Computed values

optPBE-vdW predicts that a (10-11)-oriented Rh2Co3 surface (R-3m) (film 11.2 angstroms in thickness) (remark: doubtful: it includes the strain energy of another functional's geometry) has a surface energy σ of 2.31 J/m^2. HSE12s predicts that a (110)-oriented Mg4In5Ga surface (P4/mmm) (film 9.1 angstroms in thickness) (remark: doubtful: it includes the strain energy of another functional's geometry) has a surface energy σ of 0.60 J/m^2. MACE-MPA-0+D3(BJ) (machine-learned potential) gives the (100) surface of BiPO4 (Cmcm) (3.5 Å film) a surface energy σ of 0.66 J/m^2. r2SCAN gives a (110)-oriented ScPt5Zn4 surface (P4/mmm) (film 8.2 angstroms in thickness) a surface energy σ of 1.63 J/m^2. LDA predicts that a (11-20)-oriented Ti2NbMoC4 surface (R-3m) (film 7.7 angstroms in thickness) (remark: doubtful: it includes the strain energy of another functional's geometry) has a surface energy σ of 3.72 J/m^2. HSE06 predicts that the (11-20) surface of FeCo4Ni (P3m1) (6.1 Å film) (remark: doubtful: it includes the strain energy of another functional's geometry) has a surface energy σ of 1.35 J/m^2. HISS gives a (110)-oriented Mo2IrCo surface (P4/mmm) (film 3.8 angstroms in thickness) (remark: doubtful: it includes the strain energy of another functional's geometry) a surface energy σ of 3.29 J/m^2. PBEsol gives a (110)-oriented RhZnSn surface (F-43m) (film 8.6 angstroms in thickness) a surface energy σ of 1.14 J/m^2. MACE-MPA-0 (machine-learned potential) gives the (010) surface of CsRbHOCl (Cm) (10.8 Å film) (remark: doubtful) a surface energy σ of 0.38 J/m^2. PBEsol predicts that the (110) surface of Y5Ru4Ga (P4/mmm) (9.6 Å film) has a surface energy σ of 1.58 J/m^2. r2SCAN predicts that a (100)-oriented ZrAg2 surface (I4/mmm) (film 3.5 angstroms in thickness) has a surface energy σ of 1.64 J/m^2. PBEsol predicts that a (001)-oriented Au5Ag6Sn surface (Immm) (film 12.3 angstroms in thickness) has a surface energy σ of 1.17 J/m^2. r2SCAN gives a (110)-oriented Ag2SnTe3 surface (Cmc2_1) (film 20.2 angstroms in thickness) a surface energy σ of 0.25 J/m^2. PBEsol gives a (110)-oriented SrMg2Y surface (P4/mmm) (film 13.9 angstroms in thickness) a surface energy σ of 0.77 J/m^2. r2SCAN gives the (10-11) surface of RuRh4 (R-3m) (4.6 Å film) a surface energy σ of 2.66 J/m^2. r2SCAN gives a (11-20)-oriented Ge4S2SeTe surface (R3m) (film 5.9 angstroms in thickness) a surface energy σ of 0.29 J/m^2.